Simulation summary

ordered Sn0.5Ge0.25Si0.25O2 in I-4 / HSE06@PBE / calculated maximum bandgap in the neighbourhood of the Fermi energy 3.398 eV / calculated HOMO-LUMO energy gap ΔEHL 3.398 eV